Calculated properties

Al(NEt2)3 adsorbed on bare Cu(111), coverage 0.67 per nm², intact by r2SCAN+rVV10 => length of the shortest adsorbate-to-surface Al-Cu bond 2.58 Å, length of the shortest adsorbate-to-surface N-Cu bond 2.17 Å, largest change in aluminum-nitrogen bond length on adsorption 0.122 Å, largest change in carbon-nitrogen bond length on adsorption 0.028 Å, largest change in carbon-hydrogen bond length on adsorption 0.012 Å
Al(iPr-amd)(CH3) adsorbed on Al-terminated θ-CuAl2(001), iPr-amd: N,N'-diisopropylacetamidinate by rev-vdW-DF2 => d(Al_ads–Cu_surf), shortest 2.58 Å, nearest-neighbor distance from adsorbate Al to surface Al 2.75 Å, d(C_ads–Al_surf), shortest 2.18 Å, d(N_ads–Al_surf), shortest 1.94 Å, longest Al-C bond length in the adsorbate 2.52 Å, longest carbon-carbon bond length in the adsorbate 1.53 Å